First-principles data

RPBE + harmonic transition-state theory on rescaled r2SCAN geometries and vibrations gives interstitial bromine diffusion in hexagonal tantalum nitride TaN [P-6m2, No. 187] (at rest Br takes a site of N and pushes that atom out, in the fastest direction, along [001], under 1 bar of Br2, as if the solution stayed dilute and no compound formed) (remark: not checked against measurements; the small cell strains the interstitial, raising its energy; the small cell strains the saddle, raising its energy; a lower path may have been missed; reaching this path from the most stable site may cost more) a common logarithm of the permeability coefficient in atoms per metre per second at 100 °C of -205.0, a common logarithm of the permeability coefficient in atoms per metre per second at 400 °C of -106.2 and a common logarithm of the permeability coefficient in atoms per metre per second at 800 °C of -60.3. r2SCAN on r2SCAN+rVV10 geometries predicts that a surface O atom (bonded to 2 Ga, and to Ga of the adsorbate; 1.8 Å below the adsorbate-free surface's top heavy atom) beside the adsorbed product of the step O-GaMe2* + H2O → O-GaMe(OH)* + CH4 (earlier: GaMe3 binds at O-H and loses Me as CH4) on hydroxyl-terminated beta-Ga2O3 (010) surface carrying 5.8 OH/nm² at terminal sites and 5.8 OH/nm² at bridging sites (coverage 0.73 per nm²) (remark: the product may have lower forms) has a Bader charge on O in the ground state of -1.28 e and a Bader charge of O with the core hole (hole charge included) of -0.77 e. DFT-HSE06 predicts that As on Si's site next to interstitial Cl in diamond cubic Si [Fd-3m] (net spin 1 μB at charge +1 and 0 μB at charge 0, in a metastable form at charge +1) (remark: it has rearranged away from the named sites; one charge is never the lowest (negative U)) has a generalised configuration coordinate offset ΔQ between the +1 and 0 charge states of 3.01 amu^½ Å and a maximum displacement of any atom between the q = +1 and q = 0 geometries of 0.30 Å. PBEsol ΔSCF on r2SCAN geometries gives the gallium–boron complex (GaMg–BMg) in periclase (MgO) (charge +2, atom: Ga with 6 O at 1.98 to 2.10 Å, part of the defect) (remark: such values missed their lab check, which had only other elements) a ΔE_B(Ga 2p) relative to Ga_Mg (q = +1) of 0.06 eV. DFT-r2SCAN gives C on As's site next to O on As's site in zinc-blende AlAs [F-43m] (charge 0, Cs symmetry) (remark: further local modes may be missing) a shortest defect bond length d_C-Al from a single-k-point calculation in the 64-site supercell of 1.957 Å, a mean bond length d_O–Al from the defect O to its 3 nearest Al atoms (64-atom host supercell, 1×1×1 k-mesh) of 1.935 Å and a total spin moment m_spin of 0 Bohr magnetons. ωB97M-V/C-PCM//B3LYP-D4 predicts that the aqueous cleavage of the Si-O bond of Si(OH)3-OC(O)CH3 (a cluster model of deposited SiO2) by water (helped by H3PO4) (3 further explicit waters, etchant at 1 mol/L, associative path) (remark: this method missed its lab check; no saddle was found, so a constrained structure stands in for it; in ωB97M-V/SMD it lies below a neighboring minimum, so is no barrier from that side) has a free energy of the Si–O bond-forming transition state TS1 relative to the isolated reactants at 25 °C of 35.2 kJ/mol. DFT-r2SCAN gives polar o-Hf0.5Zr0.5O2 with 6.25% of the cations replaced by Ca and 3.12% of the O sites left vacant as compensation (clamped to the polar phase's (111) plane at 0% biaxial strain, in its own lowest orientation, one quasi-random Hf15Zr15Ca2O62 cell) (remark: not checked against measurements) a relative energy with respect to the ferroelectric Pca2_1 film of 0.0 meV per formula unit. ωB97M-V/SMD//B3LYP-D4 with no outer waters predicts that the aqueous conversion of [Pt(C6H5N3)(OH)4(H2O)] (octahedral, singlet, ligand bound by 1 ring N, protonated at ring N) to [Pt(C6H4N3)(OH)3(H2O)2] (octahedral, singlet, ligand bound by 1 ring N) (balanced by liquid water; ligand, in any protonation state: benzotriazole) (remark: not checked against measurements) has a ΔG°(25 °C) of 4.7 kJ/mol. harmonic transition-state theory on rev-vdW-DF2 gives the reaction H2* → 2 H* on Ru(10-15) precovered with 2.4 Me-amd per nm² (1.69 nm² cell, Me-amd: N,N'-dimethylacetamidinate) (remark: this method missed its lab check on clean surfaces' barriers; any barrier to entering the layer is left out) a log10 of the reactive sticking coefficient at 300 °C, neglecting site blocking by the layer of -0.3. harmonic transition-state theory on r2SCAN+rVV10//rev-vdW-DF2 gives the reaction Mo((CH3)3CN)2Cl2* → Mo(CH3C(CH2)(CH3)N)((CH3)3CN)Cl2* + H* on Mo(110) precovered with 9.1 NH per nm² (1.75 nm² cell) (remark: the same calculation in rev-vdW-DF2 missed its lab check on clean surfaces' barriers; the layer has a lower arrangement that the search missed; the layer rearranges into a higher form than its reference, and a lower one may exist; may be too fast, as any rise to the separated fragments isn't counted) a log10 of the reactive sticking coefficient at 300 °C, neglecting site blocking by the layer of 0.0. rev-vdW-DF2 on r2SCAN+rVV10 geometries predicts that one Ga atom on free-standing monolayer 1H-MoS2 with three empty S columns about one ring (remark: the same calculation in r2SCAN+rVV10 missed its lab check) has a depth of the deepest binding site below the free-atom energy (positive if bound) of 3.43 eV, a saddle-point energy for permeation relative to the free atom of -2.45 eV, an energy change from an adatom on the pristine sheet to the most stable site of -2.12 eV and an energy difference between the penetration transition state and an adatom on the pristine sheet, positive if the transition state is higher of -1.14 eV. r2SCAN on HSE06 geometries predicts that the titanium–carbon complex (TiHf–CO) in monoclinic HfO2 (charge -1, spin 1/2, on the O site with 4 Hf at a mean 2.20 Å, about C1 symmetry, nucleus: Hf with 6 O at 2.03 to 2.28 Å and 1 C at 2.25 Å, 2.25 Å from the atom with the most spin) (remark: this charge is never the stable one) has a Voronoi atomic spin population ρ of 0.022 electrons. BEEF-vdW on rev-vdW-DF2 geometries predicts that an ordered monolayer of the phosphonic acid C6H6F9O3P (R-PO(OH)2 → RPO3H* + ½ H2, R = 1H,1H,2H,2H-perfluorohexyl) on clean Co(0001) (remark: this kind of calculation missed its lab check) has a packing density with the lowest energy per molecule among 2.72, 3.17 and 3.81 of 3.81 molecules/nm². r2SCAN+rVV10 gives an antiparallel bilayer of GaSe-type InS on ZrSe2 sliding from AbC AccA to AbC BaaB stacking (sites lettered from the bottom, anions in capitals, strained to a common lattice) (remark: not checked against measurements) a per-cell sliding energy barrier out of AbC AccA stacking of 21.70 meV per unit cell, an energy barrier per interface area for sliding out of AbC AccA stacking of 1.713 meV/Å², a sliding barrier height leaving AbC BaaB stacking of 9.21 meV per unit cell and a peak interlayer shear stress out of AbC AccA stacking of 344 MPa. HSE06 on r2SCAN geometries predicts that an O atom (bonded to 2 In and 2 Zn; 2.84 Å from the defect) at an O vacancy holding two H (charge +2; as one H on metal and a hydroxyl; the missing O was bonded to 3 In and 1 Zn; nearest metals In at 2.1 Å, In at 2.1 Å, Zn at 2.5 Å, In at 2.6 Å and Zn at 3.2 Å) in non-crystalline In–Ga–Zn oxide with [In]:[Ga]:[Zn] = 2:1:3 (remark: such values missed their lab check; a learned potential made the glass) has an oxygen-17 quadrupolar coupling C_Q of 1.86 MHz. DD-PBE0 gives the fluorine-on-oxygen substitutional defect in amorphous indium-gallium-zinc oxide (In:Ga:Zn molar ratio of 3:2:1) (mean over sites) (remark: a learned potential made the glass; not checked against measurements; some of its traps are shallow in r2SCAN, and may ionise in a larger cell) a (1+/1-) thermodynamic transition level below the conduction band edge of -0.52 eV. PBEsol + non-self-consistent spin-orbit coupling on rescaled r2SCAN geometries predicts that a free-standing (0001) slab, 4.02 nm thick, of hexagonal Re [P6_3/mmc, No. 194] (18 atomic layers, 300 K, current along [1-100]) (remark: not checked against measurements; a lower magnetic state may have been missed) has a G_ball/W (ΔE_F = -0.2 eV) of 58.9 G₀/nm, a G_ball/W (ΔE_F = -0.1 eV) of 53.2 G₀/nm, a G_ball/W (ΔE_F = +0.1 eV) of 47.1 G₀/nm and a G_ball/W (ΔE_F = +0.2 eV) of 47.1 G₀/nm. r2SCAN on HSE06 geometries predicts that the vacancy–nitrogen complex (VO–NO) in ordered Hf0.5Zr0.5O2 [Pc, No. 7] (polar orthorhombic phase, Hf and Zr in alternate (001) planes, charge 0, spin 1/2, on the O site with 1 Hf and 2 Zr at a mean 2.11 Å and the O site with 2 Hf and 2 Zr at a mean 2.19 Å, about C1 symmetry, nucleus: Hf with 6 O at 2.06 to 2.27 Å and 1 N at 2.15 Å, 6.39 Å from the atom with the most spin) has a Voronoi atomic spin population ρ of 0.011 electrons. harmonic transition-state theory on rev-vdW-DF2 gives CH2C* dissociation into CH2* and C* on Si-terminated HfSi(210), cell axes b < c < a (remark: this method missed its lab check on barriers; the surface itself rearranges) a log₁₀(k_−1/s⁻¹), reverse step, per site with θ = 1 for each reacting adsorbate, T = 300 °C of -0.2. TASK predicts that W_Ga near the a-Al2O3/a-InGa3Zn2O8 interface (0.6 Å into the amorphous InGa3Zn2O8 from interface 1, at a site bonded to 4 O) (remark: one site in one model; shallow levels aren't counted; includes a wider rearrangement of the stack; a lower state of another sort isn't counted) has a stable charge state q at E_F = E_V (amorphous InGa3Zn2O8) of 3 e and a stable charge state at the CBM of amorphous InGa3Zn2O8 of 1 e. r2SCAN+rVV10 predicts that an unsupported (001) nanosheet comprising 6 cationic layers of m-Hf0.5Zr0.5O2 (P21/c) (Hf and Zr in alternate planes, 2×1 cell, bare, doped with 1 Ce for Hf per 53 Å² cell, dopants in the outermost cation layer at the face with the lower vacuum level before doping) (remark: not checked against measurements) has a dopant solution energy per Ce atom, fluorite CeO2 consumed and monoclinic HfO2 released of -0.368 eV per Ce and a ΔE_vac(doped) − ΔE_vac(undoped), both taken as the originally higher-E_vac face minus the originally lower one of 0.63 eV. PBEsol on r2SCAN geometries predicts that one impact of a neutral 50 eV Ar atom on clean (100) surface of TiN (incident along the normal, aimed at a point 0.1 Å from the highest Ti atom, on a line that passes 0.10 Å from Ti 0.2 Å below the top and 0.10 Å from N 2.2 Å below the top, slab at 0 K) (remark: not checked against measurements; one trajectory, not a mean) has a total-energy difference, final state (relaxed slab, departed species at rest) minus initial state (undisturbed slab, free projectile) of 12.02 eV. r2SCAN+rVV10 gives Lu-doped, O-deficient tetragonal HfO2 (P42/nmc) with Lu on 6.25% of cation sites and compensating vacancies on 1.56% of O sites (clamped to the polar phase's (111) plane at -2% biaxial strain, in its own lowest orientation, one quasi-random Hf30Lu2O63 cell) (remark: not checked against measurements; the tetragonal cell is distorted, and is tetragonal only on average) a shortest pseudocubic lattice parameter of 5.062 Å, an intermediate axis length of the pseudocubic unit cell of 5.075 Å and a long-axis lattice parameter of the pseudocubic cell of 5.196 Å. LAK with a full core hole on r2SCAN geometries gives an O atom (neighbours Ga at 1.88 Å (which has 4 O), In at 2.08 Å (5 O), Zn at 2.16 Å (4 O), In at 2.28 Å (6 O); 2.06 Å from the defect) at an O vacancy (charge +2; the missing O was bonded to 1 In, 1 Ga and 1 Zn; nearest metals Zn at 1.8 Å, Ga at 2.0 Å, In at 2.6 Å, In at 3.3 Å and In at 3.4 Å) in amorphous In-Ga-Zn oxide (In:Ga:Zn = 3:1:2) (1 eV broadening, energy scale calibrated to ZnO's measured peak) (remark: such values missed their lab check; a learned potential made the glass; the structure isn't a minimum in HSE06) an O K-edge onset energy (σ = 0.25 Mb) of 531.91 eV, a centroid energy of the O K-edge absorption spectrum between 528 and 548 eV of 538.51 eV, an energy of the 1st of 3 peaks in the oxygen K-edge X-ray absorption spectrum of 533.7 eV, a hν at the 2nd of 3 O K-edge absorption maxima of 537.1 eV and an O K-edge XANES peak position (peak 3 of 3) of 539.5 eV.